Computed values

Within PET-OMat-S (machine-learned potential), a neutral missing phosphorus atom (next to 3 Cu) in Sr₂NiCuP₂ [P6̄m2] (supercell size: 24 atoms, reference: pure elements) is found to have a defect formation enthalpy ΔH_f of 3.20 eV.
Neutral gold on the palladium site (4-fold site) in La₂Pd₃AuAs₄ [P4̄m2] (supercell size: 30 atoms, reference: pure elements) was studied in MS0 (remark: doubtful: it includes the strain energy of another functional's geometry), where its defect formation enthalpy ΔH_f equals 0.68 eV.
Within hybrid DFT (HSE06), a neutral missing zirconium atom in Zr₂VAl₃ [R3̄m] (supercell size: 24 atoms, reference: pure elements) (remark: doubtful: it includes the strain energy of another functional's geometry) is found to have a defect formation enthalpy ΔH_f of 1.96 eV.
A neutral Bi-on-Ti antisite in Hf3TiBi4 [Pmmn] (32-atom cell, from the pure elements) was studied in r2SCAN+D3(BJ)-ATM (remark: doubtful: it includes the strain energy of another functional's geometry), where its defect formation enthalpy ΔH_f equals 1.72 eV.